Calculated properties

When Cs$_2$Sn$_2$Cl$_5$I (Amm2) (under biaxial strain of +1% in the (001) plane) is calculated with MACE-MPA-0 (machine-learned potential) (remark: without LO-TO splitting), the highest-frequency Γ mode without LO–TO splitting is 255 1/cm.

When B$_2$NP (R3m) (under biaxial strain of +1.5% in the (10$\bar{1}$0) plane) is calculated with PBEsol, the E$_{strain}$ is 6.617 meV per atom and the average in-plane stress (σ$_{xx}$ + σ$_{yy}$)/2 (tensile > 0) is 8.067 GPa.

We ran HSE06 on Zr$_4$MgSiC$_2$ (P$\bar{6}$m2) and found that its computed energy band gap is 0.00 eV.

When SnTaGe2 (Pmc21, No. 26) is calculated with PBEsol, the volume per atom is 21.6 Å³/atom.